Simulation summary

## BiPbCs (space group Pnma)
DFT-r2SCAN results
density: 6.26 g/cm³
energy above competing phases: 36 meV/atom
cohesive energy: 2.31 eV/atom

## Fe6MoTa2 (space group P6_3/mmc)
DFT-r2SCAN results
density: 10.98 g/cm³
energy above competing phases: 50 meV/atom
cohesive energy: 5.53 eV/atom
states at Fermi level: 0.68 per eV per atom

## ZrSc4N2 (space group P6_3/mmc)
DFT-r2SCAN results
density: 4.15 g/cm³
energy above competing phases: 64 meV/atom
cohesive energy: 5.68 eV/atom
states at Fermi level: 0.56 per eV per atom

## IrSF (space group R-3)
r²SCAN+rVV10 results
density: 8.99 g/cm³
energy above competing phases: 36 meV/atom
cohesive energy: 4.82 eV/atom